Relaxed structures from a DFT study of the reaction SnH4(g) → SnH3* + H* (dissociative adsorption) at the two atoms of one dimer (bare Ge and bare Ge) on otherwise Cl-covered Ge(001)-2×1

They can include metastable forms and reference structures, such as a clean host or a free molecule. Learned potentials proposed many of the starting structures, and made any amorphous part.

A slab (Cl14Ge112H36Sn), relaxed in r2SCAN+rVV10 with the first 64 atoms held:
163
Lattice="16.001 0 0 0 16.001 0 0 0 27.5" pbc="T T F"
H 2 0.829 6
H 6 0.829 6
H 10.001 0.829 6
H 14.001 0.829 6
H 2 3.171 6
H 6 3.171 6
H 10.001 3.171 6
H 14.001 3.171 6
H 2 4.829 6
H 6 4.829 6
H 10.001 4.829 6
H 14.001 4.829 6
H 2 7.171 6
H 6 7.171 6
H 10.001 7.171 6
H 14.001 7.171 6
H 2 8.83 6
H 6 8.83 6
H 10.001 8.83 6
H 14.001 8.83 6
H 2 11.172 6
H 6 11.172 6
H 10.001 11.172 6
H 14.001 11.172 6
H 2 12.83 6
H 6 12.83 6
H 10.001 12.83 6
H 14.001 12.83 6
H 2 15.172 6
H 6 15.172 6
H 10.001 15.172 6
H 14.001 15.172 6
Ge 2 2 7
Ge 6 2 7
Ge 10.001 2 7
Ge 14.001 2 7
Ge 2 6 7
Ge 6 6 7
Ge 10.001 6 7
Ge 14.001 6 7
Ge 2 10.001 7
Ge 6 10.001 7
Ge 10.001 10.001 7
Ge 14.001 10.001 7
Ge 2 14.001 7
Ge 6 14.001 7
Ge 10.001 14.001 7
Ge 14.001 14.001 7
Ge 0 2 8.414
Ge 4 2 8.414
Ge 8.001 2 8.414
Ge 12.001 2 8.414
Ge 0 6 8.414
Ge 4 6 8.414
Ge 8.001 6 8.414
Ge 12.001 6 8.414
Ge 0 10.001 8.414
Ge 4 10.001 8.414
Ge 8.001 10.001 8.414
Ge 12.001 10.001 8.414
Ge 0 14.001 8.414
Ge 4 14.001 8.414
Ge 8.001 14.001 8.414
Ge 12.001 14.001 8.414
Ge 4.03 0 9.824
Ge 7.978 0 9.824
Ge 12.029 0 9.824
Ge 15.974 0 9.822
Ge 4.027 4 9.823
Ge 7.98 4.001 9.825
Ge 12.027 4 9.825
Ge 15.963 4.002 9.827
Ge 4.024 8 9.819
Ge 7.977 8.001 9.816
Ge 12.034 8 9.82
Ge 15.966 8.001 9.82
Ge 4.027 12 9.823
Ge 7.98 12 9.825
Ge 12.027 12 9.825
Ge 15.963 11.999 9.827
Ge 10.002 8 11.147
Ge 2.001 0 11.16
Ge 10.003 0 11.167
Ge 1.996 3.997 11.155
Ge 10.004 4.003 11.171
Ge 1.995 8 11.152
Ge 1.996 12.003 11.155
Ge 10.004 11.996 11.172
Ge 6.004 0 11.31
Ge 14.004 0 11.309
Ge 6.004 3.998 11.306
Ge 13.991 4.015 11.325
Ge 6.001 8.001 11.292
Ge 14.004 8 11.315
Ge 6.004 12.003 11.306
Ge 13.991 11.985 11.324
Ge 1.999 2 12.536
Ge 10.006 2 12.545
Ge 1.989 5.999 12.526
Ge 10.035 6.015 12.536
Ge 1.99 10.001 12.527
Ge 10.034 9.984 12.538
Ge 2 14 12.536
Ge 10.006 14 12.545
Ge 6.006 2.001 12.768
Ge 13.997 2.001 12.763
Ge 6.004 6.008 12.75
Ge 13.952 6.015 12.791
Ge 6.004 9.993 12.75
Ge 13.953 9.985 12.791
Ge 6.006 14 12.768
Ge 13.997 14 12.762
Ge 0.087 2 14.078
Ge 3.914 1.998 14.077
Ge 8.091 2.003 14.09
Ge 11.918 2.011 14.09
Ge 0.073 6 14.066
Ge 3.911 5.995 14.057
Ge 8.098 6.013 14.053
Ge 11.881 6.175 14.148
Ge 11.882 9.826 14.149
Ge 0.073 10 14.066
Ge 3.911 10.005 14.058
Ge 8.097 9.987 14.056
Ge 0.086 14 14.078
Ge 3.914 14.002 14.077
Ge 8.091 13.999 14.09
Ge 11.919 13.99 14.09
Ge 8.967 8 15.204
Ge 0.738 -0.001 15.332
Ge 3.258 0 15.333
Ge 8.75 0 15.34
Ge 11.273 0 15.34
Ge 0.737 4.006 15.327
Ge 3.259 4.003 15.323
Ge 8.788 4.021 15.293
Ge 11.309 4.068 15.279
Ge 0.733 8 15.317
Ge 3.256 8 15.295
Ge 11.309 11.933 15.278
Ge 0.737 11.994 15.328
Ge 3.259 11.997 15.323
Ge 8.789 11.981 15.293
Ge 11.474 8.001 15.865
H 7.975 7.989 16.65
Cl 4.017 4.026 17.344
Cl 8.07 4.121 17.342
Cl 11.97 4.059 17.341
Cl 4.051 7.998 17.321
Cl 15.996 7.999 17.345
Cl 8.074 11.885 17.343
Cl 11.969 11.944 17.341
Cl 4.017 11.974 17.345
Cl 0.006 -0.001 17.356
Cl 3.993 0 17.358
Cl 8.01 0 17.365
Cl 11.998 0.001 17.368
Cl 0.013 4.004 17.356
Cl 0.013 11.995 17.356
Sn 7.63 8.004 18.456
H 6.762 9.444 18.645
H 6.766 6.566 18.668
H 9.211 8.011 19.077

A slab (Cl14Ge112H36Sn), relaxed in r2SCAN+rVV10 with the first 64 atoms held:
163
Lattice="16.001 0 0 0 16.001 0 0 0 27.5" pbc="T T F"
H 2 0.829 6
H 6 0.829 6
H 10.001 0.829 6
H 14.001 0.829 6
H 2 3.171 6
H 6 3.171 6
H 10.001 3.171 6
H 14.001 3.171 6
H 2 4.829 6
H 6 4.829 6
H 10.001 4.829 6
H 14.001 4.829 6
H 2 7.171 6
H 6 7.171 6
H 10.001 7.171 6
H 14.001 7.171 6
H 2 8.83 6
H 6 8.83 6
H 10.001 8.83 6
H 14.001 8.83 6
H 2 11.172 6
H 6 11.172 6
H 10.001 11.172 6
H 14.001 11.172 6
H 2 12.83 6
H 6 12.83 6
H 10.001 12.83 6
H 14.001 12.83 6
H 2 15.172 6
H 6 15.172 6
H 10.001 15.172 6
H 14.001 15.172 6
Ge 2 2 7
Ge 6 2 7
Ge 10.001 2 7
Ge 14.001 2 7
Ge 2 6 7
Ge 6 6 7
Ge 10.001 6 7
Ge 14.001 6 7
Ge 2 10.001 7
Ge 6 10.001 7
Ge 10.001 10.001 7
Ge 14.001 10.001 7
Ge 2 14.001 7
Ge 6 14.001 7
Ge 10.001 14.001 7
Ge 14.001 14.001 7
Ge 0 2 8.414
Ge 4 2 8.414
Ge 8.001 2 8.414
Ge 12.001 2 8.414
Ge 0 6 8.414
Ge 4 6 8.414
Ge 8.001 6 8.414
Ge 12.001 6 8.414
Ge 0 10.001 8.414
Ge 4 10.001 8.414
Ge 8.001 10.001 8.414
Ge 12.001 10.001 8.414
Ge 0 14.001 8.414
Ge 4 14.001 8.414
Ge 8.001 14.001 8.414
Ge 12.001 14.001 8.414
Ge 4.028 0 9.823
Ge 7.978 0 9.826
Ge 12.028 0 9.824
Ge 15.972 0 9.823
Ge 4.027 4.001 9.824
Ge 7.978 4.001 9.825
Ge 12.027 4 9.825
Ge 15.965 4.002 9.826
Ge 4.023 8 9.818
Ge 7.977 8.001 9.817
Ge 12.034 8 9.82
Ge 15.967 8.001 9.821
Ge 4.027 12 9.823
Ge 7.979 12.001 9.825
Ge 12.03 12.001 9.823
Ge 15.966 11.999 9.826
Ge 10.003 7.999 11.147
Ge 2 0 11.159
Ge 10.004 0 11.17
Ge 1.996 3.998 11.156
Ge 10.003 4.002 11.17
Ge 1.996 8 11.154
Ge 1.997 12.002 11.157
Ge 10.006 12 11.166
Ge 6.002 0.001 11.309
Ge 13.999 -0.001 11.312
Ge 6.004 4.001 11.309
Ge 13.993 4.012 11.322
Ge 5.999 8 11.293
Ge 14.003 8 11.315
Ge 6.004 12.001 11.307
Ge 13.994 11.988 11.322
Ge 1.998 2 12.535
Ge 10.005 2.002 12.547
Ge 1.992 6 12.529
Ge 10.031 6.013 12.537
Ge 1.994 10 12.53
Ge 10.039 9.99 12.528
Ge 1.998 14 12.536
Ge 10.006 13.999 12.546
Ge 6.002 2.001 12.767
Ge 13.993 2.001 12.766
Ge 6.001 6.011 12.757
Ge 13.958 6.011 12.787
Ge 6 9.991 12.752
Ge 13.958 9.989 12.787
Ge 6 14.001 12.766
Ge 13.993 13.998 12.767
Ge 8.103 9.989 14.041
Ge 0.085 2 14.076
Ge 3.91 1.999 14.078
Ge 8.088 2.003 14.087
Ge 11.915 2.013 14.098
Ge 0.075 6.002 14.067
Ge 3.909 5.998 14.066
Ge 8.097 6.012 14.062
Ge 11.885 6.162 14.137
Ge 11.886 9.836 14.139
Ge 0.076 9.998 14.067
Ge 3.91 10.002 14.067
Ge 0.084 14 14.076
Ge 3.91 14.001 14.079
Ge 8.087 14.001 14.084
Ge 11.913 13.985 14.1
Ge 8.993 8.007 15.182
Ge 0.736 -0.001 15.331
Ge 3.257 0 15.333
Ge 8.744 0 15.339
Ge 11.267 0 15.343
Ge 0.734 4.005 15.325
Ge 3.255 4.002 15.327
Ge 8.772 4.017 15.302
Ge 11.296 4.069 15.29
Ge 0.737 8 15.324
Ge 3.263 8 15.315
Ge 11.289 11.929 15.291
Ge 0.733 11.994 15.325
Ge 3.255 11.999 15.327
Ge 8.766 11.98 15.288
Ge 11.493 7.998 15.826
H 8.069 8.046 16.668
Cl 7.999 4.107 17.329
Cl 4.082 7.999 17.323
Cl 15.979 8 17.344
Cl 7.962 11.872 17.309
Cl -0.001 -0.001 17.353
Cl 3.994 0.001 17.357
Cl 11.987 -0.002 17.373
Cl 0 4.002 17.35
Cl 3.994 4.012 17.352
Cl 11.949 4.079 17.356
Cl 11.929 11.916 17.363
Cl -0.001 11.996 17.35
Cl 3.989 11.988 17.355
Cl 8.003 15.994 17.363
Sn 8.565 8.19 18.445
H 9.669 9.473 18.477
H 9.215 6.656 18.752
H 7.032 8.5 19.105
